Computed values

- Bi2 Cd1 Sn1 in #122, 119Sn Mössbauer resonance: r2SCAN+rVV10 Sn Mössbauer isomer shift with respect to CaSnO3 or SnO2 2.14 mm/s, Mössbauer quadrupole splitting of tin -0.06 mm/s, Sn-site Vzz 0.75 ×10²¹ V/m², quadrupole asymmetry parameter for tin 0.00
- As1 Cu2 P3 Si2 in #5: r2SCAN nearest-neighbour Cu–P distance 2.25 Å, nearest-neighbour Si–P distance 2.26 Å, nearest-neighbour Cu–As distance 2.37 Å
- C1 Fe3 Ti1 in #221: r2SCAN μ_0M_s 0.36 T, spin polarisation at the Fermi level -51 %
- In1 Mg1 Ni1 Pd1 in #216: r2SCAN formation energy per atom -0.4 eV/atom
- Ga3 Mg1 Y1 in #63: r2SCAN stiffness matrix element C11 108 GPa, stiffness matrix element C12 36.8 GPa, stiffness matrix element C13 27.3 GPa, stiffness matrix element C22 155 GPa, stiffness matrix element C23 46.3 GPa, stiffness matrix element C33 159 GPa
- As1 Np1 S1 in #11: r2SCAN stiffness matrix element C11 141 GPa, stiffness matrix element C12 59.1 GPa, stiffness matrix element C13 27.5 GPa, stiffness matrix element C22 157 GPa, stiffness matrix element C23 36.6 GPa, stiffness matrix element C33 141 GPa
- Ag1 Bi2 Pd2 in #71: r2SCAN free-carrier plasma energy without interband screening 5.18 eV, minimum principal-axis bare plasma energy ħω_p,min 4.33 eV, energy of the lowest-lying plasmon 12.14 eV, plasmonic figure of merit −ε′/ε″ at 633 nm 0.40, solar absorptance at zero transmittance 36 %, T_lum (film thickness 10 nm) 25 %
- Ni3 Pt1 in #123: HSE06 calculated Eg 0.0 eV
- B1 Rb1 Se3 Tl2 in #11: r2SCAN+rVV10 formation energy per atom -0.6 eV/atom
- Nb4 Zn1 in #12: r2SCAN ρλ figure of merit along the worst transport axis 12.6 ×10⁻¹⁶ Ω m²
- PdSe in P42/mbc: r2SCAN nearest-neighbour Pd–Se distance 2.43 Å
- Sc3CuAg2 in P4/mmm: r2SCAN ρλ figure of merit along the worst transport axis 11.5 ×10⁻¹⁶ Ω m²